HSE06 predicts that a complex of a substitutional Cd impurity at the Ga site and a substitutional S impurity at the N site in wurtzite gallium mononitride (charge +1, spin 1/2, about C1 symmetry, nucleus: Ga with 4 N at 1.92 to 1.96 Å, 5.21 Å from the atom with the most spin) has a quadrupole coupling eQVzz/h of ⁶⁹Ga of -6.86 MHz, a field-gradient asymmetry η of 0.89, a net spin on the atom (in its Voronoi cell) of 0.002 electrons, a net s spin on the atom (in its PAW sphere) of -0.001 electrons, a net p spin on the atom (in its PAW sphere) of 0.002 electrons and a net d spin on the atom (in its PAW sphere) of 0.004 electrons.